Computed values

HSE06-D3(BJ)//r2SCAN+rVV10 predicts that the etch step (*Ge)2(*SiCl)GeCl → the surface without it + GeCl2(g) (GeCl2 leaving, with its neighbour's Cl; once the site has reacted with 1 Cl2) on bare Si0.5Ge0.5(100), with buckled dimers (p(2×2)) (1.22 nm² cell) (remark: not checked against measurements; one random arrangement of the alloy; other bonds change too) has a reaction energy (to the separated products, at the best site found) of 4.97 eV. rev-vdW-DF2 gives the reaction Sc(CH3NCH2)(N(CH3)2)* → Sc(N(CH3)2)* + CH3NCH2* on Sc/Si-terminated ScSi(010) (axes c < a < b) (remark: this method puts whole depositions too far uphill) a reaction energy (each species adsorbed separately) of 1.66 eV.